First-principles data

r²SCAN gives HfNbC (Pnma, no. 62) a crystallographic density Dx of 10.35 g/cc, an energy above the convex hull of competing phases of 93 meV/atom, a crystal binding energy relative to isolated atoms of 7.44 eV atom⁻¹ and a N(EF) of 0.49 per eV per atom.

HSE gives Zn2AlPN4 (I-4, no. 82) a theoretical minimum vertical gap between the valence and conduction bands of 5.00 eV, a crystallographic density Dx of 4.89 g/cc and an energy above the convex hull of competing phases of -31 meV/atom.

r²SCAN gives Gd3BiTa12O36 (Cm, no. 8) an average volume per atom of 12.7 Å³/atom.

RPA, on RPBE's structures gives the (10-10) Co3Si surface (P63/mmc, no. 194) (sites: 1) an E_ads(N) from the RPA of 0.60 eV, an E_ads(O) from the RPA of -0.07 eV and an E_ads(N) − E_ads(O) (RPA) of 0.67 eV.

r²SCAN+rVV10 predicts that the (10-11) ZnHfN2 surface (P3m1, no. 156) (remark: may be polar) has a surface energy γ of 1.96 J/m².

r²SCAN+rVV10 predicts that NaTlTe (P4/nmm, no. 129) has an average volume per atom of 31.7 Å³/atom.

r²SCAN+rVV10 predicts that Ca4MgAl2Si3O14 (P1, no. 1) has an average volume per atom of 12.5 Å³/atom.

r²SCAN+rVV10 gives Ag8Cd4Ge3NbTe12Se4 (Cm, no. 8) (remark: the magnetic order is undecided) a largest atomic magnetic moment of 0.61 μ_B, a magnetic polarization J of 0.01 T and an energy of the lowest non-ferromagnetic order relative to the ferromagnetic state of -11 meV per magnetic atom.

r²SCAN gives HgBeSi2N4 (I-4) a crystallographic density Dx of 6.50 g/cc, an energy above the convex hull of competing phases of 391 meV/atom and a crystal binding energy relative to isolated atoms of 4.78 eV atom⁻¹.

HSE06, as a correction to r²SCAN+rVV10 gives the (102) Ga4GeSb2Te surface (I-42m, no. 121) (remark: about 0.3 eV more on a face of like energy) a HSE06 depth of the valence band maximum below the vacuum level of 4.80 eV and an E_vac − EC (HSE06) of 3.84 eV.

r²SCAN predicts that the dilute limit of B doping in Ti3AlC2 (P63/mmc, no. 194) has an enthalpy of solution of B substituting for C of -0.47 eV, a heat of solution of boron on the carbon sublattice at the solubility limit of 1.08 eV and a relaxation volume of B on the C site of 3.6 Å^3.

r²SCAN+rVV10 predicts that Sr3Sn4Sb (I4/mcm, no. 140) has a net spin moment of 0.00 μ_B/atom.